{"compound": "2H-aluminium nitride", "system": "Cr_Al defect, q = +1, S = 2/2, n_def = 1×10²⁰ cm⁻³, without phonon–carrier scattering, orientational average", "method": "HSE06 (partly with r2SCAN force constants) + T-matrix and Boltzmann transport", "remark": "the same calculation in r2SCAN missed its lab check on dopants that give free carriers; the defect's scattering is probably a little low; leaves out scattering by the defect's spin or reorientation", "loss of lattice thermal conductivity (LTC) at 300 K [%]": 37, "increase in thermal resistivity at 300 K [m K/kW]": 1.8}